{"formula": "TiN(111) slab capped by a complete O plane in place of the next N plane, with one O–H bond per three capping O atoms", "case": "Ti atom (in Cl3Ti; bonded to 3 Cl, and to 3 O of the surface) of the adsorbed product of the step O-H* + TiCl4 → O-TiCl3* + HCl, adsorption density 1.08 nm⁻²", "xc": "r2SCAN ΔSCF on r2SCAN+rVV10 geometries", "remark": "its lab check passed, but had no case like this; an idealized termination; the product may have lower forms; less sure for a transition metal in a compound", "Ti 2p3/2 binding energy shift relative to the substrate peak [eV]": 1.45, "Ti 2p3/2 XPS shift due to initial-state effects, measured from the substrate's own peak [eV]": 1.71, "final-state relaxation term in BE(Ti 2p3/2) − BE(substrate Ti 2p3/2) [eV]": -0.26}